Computed values

Q: What does PBE0-D3(BJ) give for the gas-phase reaction Nb(iBu)F4 → NbF4 + iBu?
A: The R(Nb-C_LG) in the reactant, LG = leaving group is 2.129 Å, the sum of Wiberg-Mayer bond orders to the leaving ligand is 0.92, the relaxed force constant of the bond that breaks is 203 N/m, the net Bader charge on the leaving group in the reactant is -0.26 e and the D_e (frozen fragment geometries) is 309 kJ mol⁻¹.

Task: estimate the PBE0-D3(BJ)//ωB97X-D3(BJ) result for the SH⁺ + B + 2e⁻ fragmentation channel of gas-phase B(SH) under electron ionization (remark: not checked against measurements).
Answer: thermochemical threshold at 0 K 14.47 eV

Q: What does PBEsol give for amorphous solid W5Si3 (melt-quench model) (remark: a learned potential made the glass)?
A: The minimum Si–Si nearest-neighbour separation is 2.28 Å, the shortest Si–W distance is 2.35 Å and the minimum W–W nearest-neighbour separation is 2.46 Å.

Task: estimate the RPBE//rev-vdW-DF2 result for CH3NCH2_ads → CH2NCH2_ads + H_ads on silicon-terminated NiSi2(111) (remark: not checked against measurements).
Answer: reaction energy relative to isolated adsorbed species, without coadsorbate interactions 0.42 eV

Task: estimate the r²SCAN result for BAs (space group #216) (sheared along [11-2] on (111), cell otherwise free to relax).
Answer: ρv² of the slowest elastic wave under 35% shear strain 13.5 GPa

Task: estimate the harmonic transition-state theory on rev-vdW-DF2 result for the reaction CHCHC* → CCHC* + H* on Al-terminated Al3Ta(110) (remark: this method missed its lab check on barriers; a much lower path may exist).
Answer: log10 of the forward rate coefficient in s⁻¹ at 200 °C 0.1, log10 of the forward rate coefficient in s⁻¹ at 300 °C 2.4, log10 of the forward rate coefficient in s⁻¹ at 400 °C 4.0 and log10 of the reverse rate constant in s⁻¹ at 300 °C, per site at unit coverages 7.3

Task: estimate the r2SCAN-D4//ωB97X-D3(BJ) result for the gas-phase reaction Hf(CH3O)3Cp + cyclo[OSiH2OSiH2] → Hf(OSiH2OSiH2OCH3)(CH3O)2Cp (second reactant: a molecular model of a siloxane ring of two Si; surface modeled: silica) (remark: not checked against measurements).
Answer: enthalpy of the singlet transition state for step 2 of 2 relative to the separated reactants at 298 K -106.9 kJ mol⁻¹

Q: What does r²SCAN give for an O atom (bonded to 2 In and 2 Ga at 1.95 to 2.28 Å) in amorphous In-Ga-Zn oxide (In:Ga:Zn = 4:1:1) (defect-free, quenched sample 1) (remark: such values missed their lab check; a learned potential made the glass)?
A: The ¹⁷O quadrupolar coupling constant C_Q is 1.95 MHz and the electric field gradient asymmetry parameter is 0.12.

Task: estimate the BEEF-vdW on rescaled rev-vdW-DF2 geometries result for Sn in place of one Si atom 0.6 Å below the Si-terminated C54-TiSi2(111) surface (axes a < b < c) (remark: the same calculation in rev-vdW-DF2 missed its lab check on pure metals; the clean surface is partly reconstructed).
Answer: substitution energy referenced to solid α-Sn and solid Si 0.20 eV and ΔE_seg (this site minus the equivalent site at 4.4 Å depth) -1.31 eV

Q: What does r2SCAN+rVV10 give for the reaction [C4H9S]* + TiCl4 → Cl* + [C4H9S]TiCl3 at a full inhibitor layer of butanethiol (bound by BuSH → C4H9S* + ½ H2; 5.7 per nm²), less one molecule per cell, on bare Ru(0001) surface (1.57 nm² surface unit cell) (remark: not checked against measurements; from a constrained structure, not a true saddle; the products lie above the transition state; the top may be a constrained point on the way into the layer)?
A: The ΔE_TS (vs. separated reactants) is -0.33 eV.

Q: What does r2SCAN+rVV10 give for a gain peak (mostly the C-H stretch of CH bonded to two C; the lower in wavenumber of 2 such) in the infrared difference spectrum (after less before, reacting groups only, field normal to the surface, 20 cm-1 line width) of the step OH* + aniline → NHPh* + H2O on HfO2(-111) (monoclinic, hydroxylated, terminal OH 2.3/nm², bridging OH 2.3/nm²) (1.3 nm² supercell) (remark: not checked against measurements; the product may have lower forms)?
A: The ΔI_IR gained per cell (equal-height single line) is 2.2 km/mol.

Q: What does LDA give for ZrO2 in the polar orthorhombic Pca2_1 structure with Y replacing 6.25% and Sc replacing 6.25% of the cations, charge-balanced by vacancies on 3.12% of the O sites (unstressed, one Zr28Y2Sc2O62 SQS, uniform polarization inversion, SA-type oxygen displacement across the cation planes, Pbcm structure on the path) (remark: the same calculation in r2SCAN+rVV10 missed its lab check; a more distorted form of the stress-free polar phase is lower; real films switch at far lower fields)?
A: The E_c,int from the path's maximum slope, forward direction is 17.1 MV/cm and the backward intrinsic coercive field (maximum-slope estimate from the switching path) is 17.7 MV/cm.